Compound	Symmetry	Theory	Electron DOS mass mde [m_e]	Effective density of states at the conduction band edge at 300 K [cm^-3]	Spacing of the two lowest CBs [eV]	Hole effective mass [m_e]	Density-of-states mass md* for holes [m_e]	Effective density of states in the valence band at 300 K [cm^-3]
SrLaCuTeSe2	Cmcm	r2SCAN+rVV10	0.91	2.2e+19	0.24	0.74	1.7	5.3e+19